Simulation summary

Within rev-vdW-DF2, an additional CO adsorbed on Co/Si-terminated CoSi(100) precovered with 3.4 CO per square nanometre (surface cell area 1.17 nm²) is found to have a shortest bond from adsorbate C to surface Co of 1.76 Å and a C-O bond length within the adsorbate of 1.15 Å.